Compound & Space group & Case & Theory & Remark & Result \\
\hline
Ge$_3$Si$_{11}$ & R3m, rhombohedral & [1$\bar{1}$00] axis strained by +2.4%, remaining dimensions unchanged & r2SCAN & - & energy relative to the unstrained cell 6.782 meV/atom; uniaxial stress, positive in tension 4.310 GPa \\
antiperovskite Ca$_3$SnO & - & +1.5% equibiaxial strain in (111) & optB88-vdW & - & energy relative to the unstrained cell 4.123 meV/atom; mean in-plane stress, positive in tension 2.039 GPa \\
Mg$_2$HgZn$_2$Te$_5$ & R3m, rhombohedral & +2.25% [0001]/[11$\bar{2}$0] shear strain & PET-OMAD-S (machine-learned potential) & - & energy relative to the unstrained cell 0.548 meV/atom; shear stress 0.253 GPa \\
LiNbO2 & P63/mmc & +2% uniaxial strain along [11-20] & optPBE-vdW & - & energy relative to the unstrained cell 4.222 meV/atom; uniaxial stress, positive in tension 7.150 GPa \\
chalcopyrite CdGeAs2 & I-42d & +2.4% shear strain between [001] and [110] & PET-OMAD-S (machine-learned potential) & - & energy relative to the unstrained cell 1.551 meV/atom; shear stress 0.822 GPa \\
Si$_3$GeSn$_2$ & I$\bar{4}$m2, tetragonal & +3% equibiaxial strain in (001) & PET-OMAD-S (machine-learned potential) & - & energy relative to the unstrained cell 11.96 meV/atom; mean in-plane stress, positive in tension 2.454 GPa \\
ordered Mg$_{0.2}$Cd$_{0.8}$O & I$\bar{4}$, tetragonal & -1.5% [001] uniaxial strain & r2SCAN & - & energy relative to the unstrained cell 0.292 meV/atom; uniaxial stress, positive in tension -0.389 GPa \\
La$_3$Tl$_3$S$_3$TeSe$_2$ & Cm, monoclinic & +1.8% [100]/[010] shear strain & PBEsol & - & energy relative to the unstrained cell 0.706 meV/atom; shear stress 0.414 GPa \\
rock-salt InAs & Fm-3m & -4.5% uniaxial strain along [110] & PBEsol & doubtful & energy relative to the unstrained cell 11.17 meV/atom \\
In2O3 & Pbcn & +4.5% biaxial strain in the (001) plane, other dimensions held & MACE-MPA-0 (machine-learned potential) & - & energy relative to the unstrained cell 52.17 meV/atom; mean in-plane stress, positive in tension 13.10 GPa \\
MgZr$_3$ & I4/mmm, tetragonal & +1.5% equibiaxial strain in (001) & LDA & - & energy relative to the unstrained cell 4.429 meV/atom; mean in-plane stress, positive in tension 2.192 GPa \\
CsBe4P3 & P4/mmm & -1% uniaxial strain along [100] & MACE-MPA-0 (machine-learned potential) & - & energy relative to the unstrained cell 0.716 meV/atom; uniaxial stress, positive in tension -1.361 GPa \\
CuF$_3$ & R$\bar{3}$c, rhombohedral & +2.4% equibiaxial strain in (10$\bar{1}$0) & PET-OMAD-S+D3(BJ) (machine-learned potential) & - & energy relative to the unstrained cell 4.855 meV/atom; mean in-plane stress, positive in tension 2.716 GPa \\
Zn2SnSiN4 & I-4 & -2% biaxial strain in the (001) plane & PBEsol & - & energy relative to the unstrained cell 6.571 meV/atom; mean in-plane stress, positive in tension -4.602 GPa \\
HfZrPtSe$_6$ & P3m1, trigonal & +3.38% [11$\bar{2}$0]/[1$\bar{1}$00] shear strain & HSE06+D3(BJ) & - & energy relative to the unstrained cell 4.622 meV/atom; shear stress 1.922 GPa \\
AlB$_2$N$_3$ & Imm2, orthorhombic & [010] axis strained by -1.5%, remaining dimensions unchanged & PBEsol & - & energy relative to the unstrained cell 3.585 meV/atom; uniaxial stress, positive in tension -10.52 GPa \\
CsAuSe$_3$ & C2/c, monoclinic & +1.2% [001]/[010] shear strain & PET-OMAD-S (machine-learned potential) & - & energy relative to the unstrained cell 0.064 meV/atom; shear stress 0.051 GPa \\
Cs2NaRhF6 & Fm-3m & +4.5% biaxial strain in the (001) plane, other dimensions held & LDA & - & energy relative to the unstrained cell 19.59 meV/atom; mean in-plane stress, positive in tension 3.993 GPa \\
BiNbO$_4$ & Cmc2$_1$, orthorhombic & +1% equibiaxial strain in (001) & PBEsol & - & energy relative to the unstrained cell 2.010 meV/atom; mean in-plane stress, positive in tension 2.330 GPa \\
La2BiO2 & I4/mmm & -1.6% biaxial strain in the (001) plane & SevenNet-l3i5 (machine-learned potential) & - & energy relative to the unstrained cell 4.028 meV/atom; mean in-plane stress, positive in tension -1.687 GPa \\
Sc$_2$PbTiO$_6$ & R3, rhombohedral & +3.6% equibiaxial strain in (0001) & r2SCAN+rVV10 & - & energy relative to the unstrained cell 31.79 meV/atom; mean in-plane stress, positive in tension 11.22 GPa \\
half-Heusler TiPtGe & - & +0.8% equibiaxial strain in (001) & PET-OMat-S (machine-learned potential) & - & energy relative to the unstrained cell 1.156 meV/atom; mean in-plane stress, positive in tension 1.306 GPa \\
K$_2$HOCl & P2$_1$/m, monoclinic & +2% [001] uniaxial strain & PBEsol+D3 & - & energy relative to the unstrained cell 0.840 meV/atom; uniaxial stress, positive in tension 0.681 GPa \\
ordered CdS$_{0.4}$Se$_{0.6}$ & R3m, rhombohedral & -1% equibiaxial strain in (0001) & Stillinger-Weber (force field) & - & energy relative to the unstrained cell 2.062 meV/atom; mean in-plane stress, positive in tension -1.265 GPa \\
AlNbO$_4$ & Cmmm, orthorhombic & -1.5% [100] uniaxial strain & MACE-MPA-0+D3(BJ) (machine-learned potential) & - & energy relative to the unstrained cell 3.700 meV/atom; uniaxial stress, positive in tension -7.603 GPa \\
Zr$_8$AgAuIn$_2$ & C2/m, monoclinic & +2% equibiaxial strain in (001) & HSE06 & doubtful & energy relative to the unstrained cell 6.159 meV/atom \\
Au4Al3 & I4/mmm & +3.6% shear strain between [110] and [001] & EAM (force field) & doubtful: it relaxed to a cell whose proportions differ from the given one's by over 8% & energy relative to the unstrained cell 2.078 meV/atom; shear stress 1.056 GPa \\
SiC & P3m1, trigonal & (11$\bar{2}$0) plane strained biaxially by +3%, remaining dimensions unchanged & GFN1-xTB (tight binding) & - & energy relative to the unstrained cell 30.43 meV/atom; mean in-plane stress, positive in tension 13.52 GPa \\
SrO2 & Cmcm & +2.25% uniaxial strain along [001], other dimensions held & PET-MAD-S 1.6 (machine-learned potential) & doubtful: it relaxed to a cell whose proportions differ from the given one's by over 8% & energy relative to the unstrained cell 4.873 meV/atom; uniaxial stress, positive in tension 3.952 GPa \\
NaFeS$_3$ & R$\bar{3}$, rhombohedral & -2% equibiaxial strain in (0001) & PBEsol & - & energy relative to the unstrained cell 6.339 meV/atom; mean in-plane stress, positive in tension -2.750 GPa \\
GaBP$_2$ & P3m1, trigonal & -1% [1$\bar{1}$00] uniaxial strain & PET-OMAD-S (machine-learned potential) & - & energy relative to the unstrained cell 0.766 meV/atom; uniaxial stress, positive in tension -1.583 GPa \\
Sr$_2$PdCu & R3m, rhombohedral & -1% equibiaxial strain in (11$\bar{2}$0) & CHGNet 0.3.0 (machine-learned potential) & - & energy relative to the unstrained cell 0.562 meV/atom; mean in-plane stress, positive in tension -0.280 GPa \\